- gas-phase dissociative ionization e⁻ + BMe2(iPr) → BMe(iPr)⁺ + CH3 + 2 e⁻: r2SCAN-D4//ωB97X-D3(BJ) (remark: not checked against measurements) minimum energy thermochemically required for the reaction at 0 K 10.01 eV
- the gas-phase dissociative electron attachment e⁻ + AsHPh → AsPh + H⁻: ωB97M-V//ωB97X-D3(BJ) (remark: not checked against measurements) minimum energy thermochemically required for the reaction at 0 K 2.14 eV
- the gas-phase ion-pair formation e⁻ + SnCl3I → SnCl2I⁺ + Cl⁻ + e⁻: CCSD(T)//ωB97X-D3(BJ) (remark: not checked against measurements) minimum energy thermochemically required for the reaction at 0 K 8.24 eV
- gas-phase dissociative ionization e⁻ + MoCl3(NMe2) → MoCl3 + NMe2⁺ + 2 e⁻: PBE0-D3(BJ)//ωB97X-D3(BJ) (remark: not checked against measurements; a ground state's spin is unsure; the ion is taken intact, though it has a lower isomer) minimum energy thermochemically required for the reaction at 0 K 11.49 eV
- the gas-phase dissociative ionization e⁻ + GaF(OH) → Ga(OH) + F⁺ + 2 e⁻: PBE0-D3(BJ)//ωB97X-D3(BJ) (remark: not checked against measurements) minimum energy thermochemically required for the reaction at 0 K 20.61 eV
- the gas-phase ion-pair formation e⁻ + InMe(NMe2) → InMe⁺ + NMe2⁻ + e⁻: B2GP-PLYP-D3(BJ)//ωB97X-D3(BJ) (remark: not checked against measurements) minimum energy thermochemically required for the reaction at 0 K 7.92 eV
- gas-phase electron-impact dissociative ionization Re(NH2) + e⁻ → NH2⁺ + Re + 2e⁻: B2GP-PLYP-D3(BJ)//ωB97X-D3(BJ) (remark: not checked against measurements) minimum energy thermochemically required for the reaction at 0 K 13.74 eV
- dissociative electron ionization of gaseous SnH2(NH3) to SnH2⁺ (as an ion–neutral complex), NH3 and 2 electrons: ωB97M-V//ωB97X-D3(BJ) (remark: not checked against measurements) minimum energy thermochemically required for the reaction at 0 K 8.51 eV
- gas-phase reaction e + CCl2Br2 → CClBr2 + Cl⁺ + 2e: r2SCAN-D4//ωB97X-D3(BJ) minimum energy thermochemically required for the reaction at 0 K 15.74 eV
- gas-phase dissociative electron attachment e⁻ + SnH(OMe)2 → Sn(OMe)2⁻ + H: CCSD(T)//ωB97X-D3(BJ) (remark: not checked against measurements) minimum energy thermochemically required for the reaction at 0 K 0.19 eV
- dissociative ionization of gaseous SiH3(NCO) to SiH3⁺ + NCO + 2e⁻ by electron impact: r2SCAN-D4//ωB97X-D3(BJ) (remark: not checked against measurements) minimum energy thermochemically required for the reaction at 0 K 13.08 eV
- gas-phase dissociative ionization e⁻ + SiH3(dmp) → SiH2(dmp)⁺ + H + 2 e⁻, dmp: 3-dimethylaminopropyl: CCSD(T)//ωB97X-D3(BJ) (remark: not checked against measurements) minimum energy thermochemically required for the reaction at 0 K 7.97 eV
- gas-phase dissociative ionization e⁻ + GaH(OMe)2 → GaH(OMe)⁺ + OCH3 + 2 e⁻: PBE0-D3(BJ)//ωB97X-D3(BJ) (remark: not checked against measurements) minimum energy thermochemically required for the reaction at 0 K 10.75 eV
- gas-phase ion-pair formation e⁻ + NiF(dmamp) → NiF⁻ + dmamp⁺ (rearranged) + e⁻, dmamp: 1-dimethylamino-2-methyl-2-propoxo: B2GP-PLYP-D3(BJ)//ωB97X-D3(BJ) (remark: not checked against measurements; a ground state's spin is unsure) minimum energy thermochemically required for the reaction at 0 K 7.97 eV
- dissociative electron attachment to gas-phase CH2FI yielding I⁻ and CH2F: ωB97M-V//ωB97X-D3(BJ) (remark: not checked against measurements) minimum energy thermochemically required for the reaction at 0 K -0.72 eV
- dissociative ionization of gas-phase OsO2F2 by electron impact to give OsO2F⁺ + F + 2e⁻: r2SCAN-D4//ωB97X-D3(BJ) (remark: not checked against measurements) minimum energy thermochemically required for the reaction at 0 K 13.72 eV